First-principles data

Ba2Cu2ThSe5 (C2/m, no. 12) by r2SCAN → total magnetic moment per atom 0.00 μB/atom
Au5Zn (Cmmm, no. 65) by r2SCAN → total magnetic moment per atom 0.00 μB/atom
Mo32O47 (C2) by r²SCAN+U → total magnetic moment per atom 0.00 μB/atom
Sr2Ta2O7 (strontium pyrotantalate) (Cmc21, no. 36) by r²SCAN+rVV10 → total magnetic moment per atom 0.00 μB/atom
BaHf6N8 (P-31m, no. 162) by r2SCAN → total magnetic moment per atom 0.00 μB/atom
Ca2Ta3N6 (C2/m, no. 12) by r2SCAN → total magnetic moment per atom 0.00 μB/atom
half-Heusler MgPdSb by r2SCAN → total magnetic moment per atom 0.00 μB/atom
Ba2O (Pa-3) by r2SCAN → total magnetic moment per atom 0.00 μB/atom
Hf2SnO5 (P-1, no. 2) by r2SCAN → total magnetic moment per atom 0.00 μB/atom
CdGa2SiP4 (Pmn21, no. 31) by r²SCAN+rVV10 → total magnetic moment per atom 0.00 μB/atom
Ga2WN4 (Fd-3m) by r2SCAN → total magnetic moment per atom 0.00 μB/atom
CaCu2O4 (Ibam, no. 72) by r2SCAN → total magnetic moment per atom 0.00 μB/atom
Rb2ZnSiTe2Se2 (P-421m, no. 113) by r²SCAN+rVV10 → total magnetic moment per atom 0.00 μB/atom
CsNi12CuZn9As2 (P4/mmm, no. 123) by PBEsol → total magnetic moment per atom 0.00 μB/atom
Rb4Si11O24 (P-4, no. 81) by r2SCAN → total magnetic moment per atom 0.00 μB/atom
RuPt (P4/mmm, no. 123) by r2SCAN → total magnetic moment per atom 0.00 μB/atom